With r²SCAN, we obtain for NaCl-type GaTe (+6.75% shear strain between [001] and [110]) a density of states within about 0.2 eV of the Fermi level of 0.404 states/eV per atom, a mean Fermi velocity of 10.89 10⁵ m/s and a shear stress of 1.805 GPa.

Calculations on Ru₂Ni₃Ag in P4/mmm (on the lattice of Fe2Ni3Ag) with PBEsol+DMFT yield a largest lasting moment of a d shell in the paramagnet of 0.192 μB, a largest instantaneous moment of a d shell of 1.566 μB and a mass enhancement of the quasiparticles of 1.412.

Calculations on ordered Ga₀.₄Al₀.₆N in R3m (-2.4% biaxial strain in the (0001) plane) with r²SCAN yield a strain normal to the (0001) plane of 0.929 %.

Calculations on Cs6Te2SeS in P3 (on the lattice of Fr6Te2SeS) with HSE06 yield a calculated band gap of 2.56 eV.

With PBEsol+SOC, we obtain for AlB2-type CaSi₂ in P6/mmm a density of states within about 0.2 eV of the Fermi level of 0.523 states/eV per atom.

Calculations on Cu₄TiTe₃S in Cm with PBEsol yield a longitudinal speed of sound in a polycrystal of 4.196 km/s, a transverse speed of sound in a polycrystal of 2.241 km/s and an elastic Debye temperature of 269.3 K.

Calculations on In₅Ga₂As₃P₄ in R3m with r²SCAN yield a mean electron effective mass of 0.06 m_e.

Calculations on SiSe₂ in I4/mcm with LDA yield a calculated smallest direct gap of 1.427 eV.